First-principles data

SrPdAg$_{4}$ in F$\bar{4}$3m, #216 by BLYP -> near-Fermi-level density of states (DOS, window half-width ≈ 0.2 eV) 0.258 states/eV per atom
ordered Sn$_{0.25}$Si$_{0.75}$ in P$\bar{6}$m2, #187, +1% [0001] uniaxial strain, lateral dimensions fixed by mBEEF (remark: doubtful: so small a gap may close between the k-points) -> theoretical band gap 0.06 eV
β-thorium tetrachloride by DFT (PBEsol) -> static dielectric constant ε$_{0}$ 10.0
Ag$_{4}$SiGeS$_{6}$ in Cm, #8 by r2SCAN meta-GGA (remark: without LO-TO splitting) -> highest phonon wavenumber at q = 0 (without LO–TO splitting) 568 cm⁻¹
TaRu3Si2 in P4/mmm by HSE06 hybrid DFT -> theoretical band gap 0.00 eV
Al$_{3}$P$_{2}$As in Imm2, #44, under 3 GPa by r2SCAN meta-GGA -> maximum distance from Al to its first-shell neighbors 2.425 angstrom, change in cell volume -3.208 %
K4OBrI in I4mm by SevenNet-l3i5 (machine-learned potential) -> bulk elastic modulus 14 GPa
Mg$_{2}$Cd$_{3}$S$_{3}$Se$_{2}$ in R3m, #160, ε$_{biax}$ = +3% in the (0001) plane by HSE06 hybrid DFT -> theoretical band gap 1.96 eV